Computed values

Ta<sub>4</sub>NbMo<sub>5</sub> (No. 123) | MACE-MPA-0 (machine-learned potential) | arithmetic mean of the Voigt and Reuss shear moduli 76.84 GPa | Young's modulus (Voigt–Reuss–Hill average) 210.4 GPa | elastic stiffness constant C<sub>11</sub> 468.3 GPa | elastic stiffness constant C<sub>12</sub> 167.6 GPa | elastic stiffness constant C<sub>13</sub> 168.3 GPa | elastic stiffness constant C<sub>33</sub> 470.4 GPa
VW (No. 221), neutral B in an interstitial position (B<sub>i</sub>), 32-atom simulation cell, W-rich chemical potentials | DFT-LDA (remark: doubtful: it includes the strain energy of another functional's geometry) | ΔE<sub>f</sub> 0.45 eV
Cr2PdTe6 (P-31m), sheet, 2 layers | rVV10 | energy of cleavage 0.62 J/m²
Sc3Cu4Si4 (C2/m), Al substituting for Si (3-fold site), 1 in 12 | DFT (PBEsol) | density of states N(E) averaged over approximately E<sub>F</sub> ± 0.4 eV 0.316 states/eV per atom